DFT results

Calculations on the (211) surface of Sr₃SiO₅ (space group P4/ncc, tetragonal) with DFT (r2SCAN) yield a surface energy per unit area of 1.20 J m-2.
Calculations on the (110) surface of CoV (space group Fd3̄m, cubic) with DFT (r2SCAN) yield a surface energy per unit area of 2.52 J m-2.
With r2SCAN+rVV10, we obtain for the (311̄) surface of Sn₂Be₂As₃P (space group C2, monoclinic) a surface energy per unit area of 1.06 J m-2.
With r2SCAN+rVV10, we obtain for the (112̄0) surface of Bi₂FeLu₆ (space group P6̄2m, hexagonal) a surface energy per unit area of 1.16 J m-2.
With DFT (r2SCAN), we obtain for the (011̄1) surface of Co₂Fe₇ (space group P3̄m1, trigonal) a surface energy per unit area of 2.78 J m-2.
With DFT (r2SCAN), we obtain for the (100) surface of Ag₂GeO₃ (space group Cmc2₁, orthorhombic) a surface energy per unit area of 0.51 J m-2.
Calculations on the (105) surface of paraelectric Ta₂Bi₂SrO₉ (space group I4/mmm, tetragonal) (another cut) with DFT (r2SCAN) (remark: perhaps lowered by a distortion) yield a surface energy per unit area of 1.23 J m-2.
Calculations on the (120) surface of CaGdPd2As2 (space group Pmn21) with DFT (r2SCAN) (remark: perhaps lowered by a distortion) yield a surface energy per unit area of 0.89 J m-2.
Calculations on the (110) surface of MnCa₂O₄ (space group I4/mmm, tetragonal) with DFT (r2SCAN) yield a surface energy per unit area of 1.20 J m-2.
Calculations on the (001) surface of GaCa₃As₃ (space group Pnma, orthorhombic) with DFT (r2SCAN) yield a surface energy per unit area of 0.61 J m-2.
Calculations on the (110) surface of AlCu₂BSe₄ (space group I4̄, tetragonal) with r2SCAN+rVV10 yield a surface energy per unit area of 0.96 J m-2.
Calculations on the (331) surface of Fe2TiIn (space group Fm-3m) with DFT (r2SCAN) yield a surface energy per unit area of 1.60 J m-2.
With DFT (r2SCAN), we obtain for the (121) surface of AgLi₃S₂ (space group Ibam, orthorhombic) a surface energy per unit area of 0.43 J m-2.
With DFT (r2SCAN), we obtain for the (101̄0) surface of WZ GaAs a surface energy per unit area of 0.61 J m-2. Experiment gives GaAs (F-43m) a surface energy of 0.87 J/m² ((110) face, fracture energy, fracture experiments).
Calculations on the (101̄7) surface of W₃TaZrHf (space group R3m, rhombohedral) with DFT (r2SCAN) yield a surface energy per unit area of 3.14 J m-2.
With DFT (r2SCAN), we obtain for the (111) surface of SnNi₄Sc (space group F4̄3m, cubic) (no spin) a surface energy per unit area of 1.65 J m-2.